r2SCAN+rVV10 predicts that the reaction Si3H8(g) + H* → SiH3* + Si2H6(g) (exchange with a surface group; the molecule's Si atom gives one of its own H atoms to the leaving group, and takes the surface's) at a surface Si atom on H-terminated Si(001)-(2×1) under +3.0% biaxial strain (2.51 nm² cell) has a zero-point correction to the activation barrier (from the adsorbed state) of -0.04 eV, a zero-point correction to the transition-state energy (relative to the separated reactants) of -0.01 eV, a zero-point correction to the adsorption energy before reaction of 0.03 eV and a zero-point correction to the reaction energy (from the separated reactants to the separated products) of 0.00 eV.
r2SCAN+rVV10 gives the reaction O-AlCl2* + H → O-AlCl* + HCl (ligand's removal by a hydrogen atom; following O-H* + AlCl3 → O-AlCl2* + HCl; the grafted Al is bonded to one O and one OH of the surface) on α-cristobalite SiO2(101) terminated by 4.9 non-geminal single silanol groups per nm² (1.63 nm² cell) a zero-point correction to the activation barrier (from the adsorbed state) of 0.06 eV, a zero-point correction to the transition-state energy (relative to the separated reactants) of 0.09 eV, a zero-point correction to the adsorption energy before reaction of 0.03 eV and a zero-point correction to the reaction energy (from the separated reactants to the separated products) of 0.12 eV.